Calculated properties

(101) face of alpha-cristobalite SiO₂ carrying 4.9 hydroxyls per square nanometre as single silanols, C atom (in C12H34HfN4; bonded to 2 H, N and C; one of 4 alike) of reacted Hf(NEtMe)4 (turned into C12H34HfN4 (with H2 from the slab, on O)), at a coverage of 0.61/nm²
functional: r2SCAN on r2SCAN+rVV10 geometries
remark: other products may be lower
Bader charge of C (ground state): 0.31 e
Bader charge of C (with the core hole, counting its charge): -0.80 e
adsorbate's gain of Bader electrons with the core hole (which overstates the charge transfer): 0.07
range of the initial-state C 1s shifts over the like atoms (highest less lowest): 0.24 eV